Calculated properties

- gaseous TaCl4(OSiMe3), name: tetrachloro(trimethylsiloxo)tantalum: binary-encounter-Bethe (BEB) theory on G0W0 levels//ωB97X-D3(BJ) (remark: not checked against measurements) total electron-impact ionization cross section at 12 eV 0.504 Å², total electron-impact ionization cross section at 15 eV 3.99 Å², total electron-impact ionization cross section at 20 eV 11.9 Å², total electron-impact ionization cross section at 30 eV 22.4 Å², total electron-impact ionization cross section at 50 eV 30.5 Å², total electron-impact ionization cross section at 70 eV 32.0 Å²
- gaseous PdO(OH), name: hydroxooxopalladium: binary-encounter-Bethe (BEB) theory on G0W0 levels//ωB97X-D3(BJ) (remark: not checked against measurements) total electron-impact ionization cross section at 12 eV 0.243 Å², total electron-impact ionization cross section at 15 eV 1.24 Å², total electron-impact ionization cross section at 20 eV 3.20 Å², total electron-impact ionization cross section at 30 eV 5.92 Å², total electron-impact ionization cross section at 50 eV 8.41 Å², total electron-impact ionization cross section at 70 eV 9.21 Å²
- gaseous CH2FI, name: fluoroiodomethane: binary-encounter-Bethe (BEB) theory on G0W0 levels//ωB97X-D3(BJ) (remark: not checked against measurements) total electron-impact ionization cross section at 12 eV 0.722 Å², total electron-impact ionization cross section at 15 eV 1.99 Å², total electron-impact ionization cross section at 20 eV 3.87 Å², total electron-impact ionization cross section at 30 eV 6.53 Å², total electron-impact ionization cross section at 50 eV 8.52 Å², total electron-impact ionization cross section at 70 eV 8.86 Å²
- gaseous PbOCl2, name: dichlorooxolead: binary-encounter-Bethe (BEB) theory on G0W0 levels//ωB97X-D3(BJ) (remark: not checked against measurements; too low, as an outer core shell is left out) total electron-impact ionization cross section at 12 eV 0.166 Å², total electron-impact ionization cross section at 15 eV 1.70 Å², total electron-impact ionization cross section at 20 eV 4.63 Å², total electron-impact ionization cross section at 30 eV 8.47 Å², total electron-impact ionization cross section at 50 eV 11.5 Å², total electron-impact ionization cross section at 70 eV 12.0 Å²
- gaseous InBr3(OMe2), name: tribromo(dimethyl ether)indium: binary-encounter-Bethe (BEB) theory on G0W0 levels//ωB97X-D3(BJ) (remark: not checked against measurements) total electron-impact ionization cross section at 12 eV 1.36 Å², total electron-impact ionization cross section at 15 eV 4.90 Å², total electron-impact ionization cross section at 20 eV 10.4 Å², total electron-impact ionization cross section at 30 eV 17.7 Å², total electron-impact ionization cross section at 50 eV 23.3 Å², total electron-impact ionization cross section at 70 eV 24.2 Å²
- gaseous CMe4, name: neopentane: binary-encounter-Bethe (BEB) theory on G0W0 levels//ωB97X-D3(BJ) (remark: not checked against measurements) total electron-impact ionization cross section at 12 eV 0.107 Å², total electron-impact ionization cross section at 15 eV 1.43 Å², total electron-impact ionization cross section at 20 eV 4.92 Å², total electron-impact ionization cross section at 30 eV 10.0 Å², total electron-impact ionization cross section at 50 eV 14.1 Å², total electron-impact ionization cross section at 70 eV 15.0 Å²
- gaseous SiCl3(NSi2H6), name: trichloro(disilylamino)silane: binary-encounter-Bethe (BEB) theory on G0W0 levels//ωB97X-D3(BJ) (remark: not checked against measurements) total electron-impact ionization cross section at 12 eV 0.165 Å², total electron-impact ionization cross section at 15 eV 2.69 Å², total electron-impact ionization cross section at 20 eV 8.46 Å², total electron-impact ionization cross section at 30 eV 16.3 Å², total electron-impact ionization cross section at 50 eV 22.1 Å², total electron-impact ionization cross section at 70 eV 22.9 Å²
- gaseous Zn(CH2tBu)Cl, name: chloro(neopentyl)zinc: binary-encounter-Bethe (BEB) theory on G0W0 levels//ωB97X-D3(BJ) (remark: not checked against measurements) total electron-impact ionization cross section at 12 eV 0.436 Å², total electron-impact ionization cross section at 15 eV 2.63 Å², total electron-impact ionization cross section at 20 eV 7.22 Å², total electron-impact ionization cross section at 30 eV 13.9 Å², total electron-impact ionization cross section at 50 eV 19.4 Å², total electron-impact ionization cross section at 70 eV 20.6 Å²
- gaseous SiCl2Br2, name: dibromodichlorosilane: binary-encounter-Bethe (BEB) theory on G0W0 levels//ωB97X-D3(BJ) (remark: not checked against measurements) total electron-impact ionization cross section at 12 eV 0.249 Å², total electron-impact ionization cross section at 15 eV 2.56 Å², total electron-impact ionization cross section at 20 eV 7.08 Å², total electron-impact ionization cross section at 30 eV 12.8 Å², total electron-impact ionization cross section at 50 eV 16.9 Å², total electron-impact ionization cross section at 70 eV 17.4 Å²
- gaseous Htfac, name: trifluoroacetylacetone (enol): binary-encounter-Bethe (BEB) theory on G0W0 levels//ωB97X-D3(BJ) (remark: not checked against measurements) total electron-impact ionization cross section at 12 eV 0.294 Å², total electron-impact ionization cross section at 15 eV 0.971 Å², total electron-impact ionization cross section at 20 eV 3.56 Å², total electron-impact ionization cross section at 30 eV 8.71 Å², total electron-impact ionization cross section at 50 eV 14.1 Å², total electron-impact ionization cross section at 70 eV 16.0 Å²
- gaseous GaCl2Br, name: bromodichlorogallium: binary-encounter-Bethe (BEB) theory on G0W0 levels//ωB97X-D3(BJ) (remark: not checked against measurements) total electron-impact ionization cross section at 12 eV 0.112 Å², total electron-impact ionization cross section at 15 eV 1.94 Å², total electron-impact ionization cross section at 20 eV 5.30 Å², total electron-impact ionization cross section at 30 eV 9.44 Å², total electron-impact ionization cross section at 50 eV 12.5 Å², total electron-impact ionization cross section at 70 eV 13.0 Å²
- gaseous SbCl2(OMe), name: dichloro(methoxo)antimony: binary-encounter-Bethe (BEB) theory on G0W0 levels//ωB97X-D3(BJ) (remark: not checked against measurements) total electron-impact ionization cross section at 12 eV 0.319 Å², total electron-impact ionization cross section at 15 eV 2.32 Å², total electron-impact ionization cross section at 20 eV 6.05 Å², total electron-impact ionization cross section at 30 eV 11.1 Å², total electron-impact ionization cross section at 50 eV 15.1 Å², total electron-impact ionization cross section at 70 eV 15.8 Å²
- gaseous AlCl2(NSi2H6), name: dichloro(disilylamido)aluminium: binary-encounter-Bethe (BEB) theory on G0W0 levels//ωB97X-D3(BJ) (remark: not checked against measurements) total electron-impact ionization cross section at 12 eV 0.177 Å², total electron-impact ionization cross section at 15 eV 2.55 Å², total electron-impact ionization cross section at 20 eV 7.64 Å², total electron-impact ionization cross section at 30 eV 14.3 Å², total electron-impact ionization cross section at 50 eV 19.1 Å², total electron-impact ionization cross section at 70 eV 19.6 Å²
- gaseous WF2Cl4, name: tetrachlorodifluorotungsten: binary-encounter-Bethe (BEB) theory on G0W0 levels//ωB97X-D3(BJ) (remark: not checked against measurements) total electron-impact ionization cross section at 12 eV 0.0620 Å², total electron-impact ionization cross section at 15 eV 1.96 Å², total electron-impact ionization cross section at 20 eV 6.41 Å², total electron-impact ionization cross section at 30 eV 12.8 Å², total electron-impact ionization cross section at 50 eV 18.3 Å², total electron-impact ionization cross section at 70 eV 19.6 Å²
- gaseous PtCl4, name: platinum tetrachloride: binary-encounter-Bethe (BEB) theory on Hartree-Fock orbitals with an ωB97M-V threshold (remark: not checked against measurements) total electron-impact ionization cross section at 12 eV 0.0756 Å², total electron-impact ionization cross section at 15 eV 1.33 Å²
- gaseous SO2(OH), name: hydroxodioxosulfur: binary-encounter-Bethe (BEB) theory on G0W0 levels//ωB97X-D3(BJ) (remark: not checked against measurements) total electron-impact ionization cross section at 12 eV 0.0360 Å², total electron-impact ionization cross section at 15 eV 0.392 Å², total electron-impact ionization cross section at 20 eV 1.64 Å², total electron-impact ionization cross section at 30 eV 3.98 Å², total electron-impact ionization cross section at 50 eV 6.38 Å², total electron-impact ionization cross section at 70 eV 7.24 Å²